[r²SCAN+U] LuMnF6 (I4/mmm): conduction-band effective mass parallel to the ab plane = 1.1 m_e
[r²SCAN] Ca8MgAu2 (C2/m): Ca 3d partial density of states at the Fermi level per eV per Ca atom = 0.57, Au 5d partial density of states at the Fermi level per eV per Au atom = 0.032
[r²SCAN+rVV10] silver indium telluride (Pna2_1): average Bader volume of Ag = 25.5 Å^3, average Bader volume of In = 24.6 Å^3, average Bader volume of Te = 41.8 Å^3
[r²SCAN] Pd5Se8 (F-43m): shear elastic modulus = 14.1 GPa, elastic modulus = 39.4 GPa, ν = 0.40, theoretical density = 6.70 g/cm^3, bulk modulus = 62.6 GPa, universal elastic anisotropy index = 0.58